Simulation summary

Within revPBE, rock-salt AgF (Fm-3m) (+2.4% uniaxial strain along [001]) is found to have a mean Fermi velocity of 2.311 10⁵ m/s.
Al3InP4 (Amm2) (+2.25% uniaxial strain along [100]) was studied in PBE, where its lowest optical phonon at the zone centre (negative if imaginary) equals 69.26 cm⁻¹ and its mean electronic relative permittivity equals 8.824.
Ni3Ag2CuSn2 (Pmm2) (+1% biaxial strain in the (001) plane) was studied in r²SCAN, where its density of states within about 0.2 eV of the Fermi level equals 0.489 states/eV per atom, its energy relative to the unstrained cell equals 0.518 meV/atom and its mean in-plane stress, positive in tension equals 0.577 GPa.
Within LDA, ScCu2InO4 (C2/m) (-1% (001) biaxial strain) is found to have a volume of 12.7 Å³/atom.